Calculated properties

| Crystal | Symmetry | Method | Remark | Highest phonon wavenumber at q = 0 (without LO–TO splitting) [cm⁻¹] |
|---|---|---|---|---|
| BaHfN2 | P4/nmm | r2SCAN | without LO-TO splitting | 717 |